DFT results

The reaction Al-O + H2 → Al-H + H-O of one molecule with one Al-O bond in Al₃O₃N glass (at one 1.78 Å bond picked for a low product, with the attacked Al bonded to 4 O and 1 N, and the leaving O to 3 Al at angles of 131° and 134° to the bond, at the transition state) was studied in r2SCAN+rVV10 (remark: a learned potential made the glass; other bonds change too; the attacked bond doesn't fully break), where its Bader charge of the attacked Al equals 2.49 e, its Bader charge of the leaving O equals -1.47 e, its Bader charge of the molecule's attacking H equals -0.74 e and its Bader charge of the transferred H equals 0.54 e.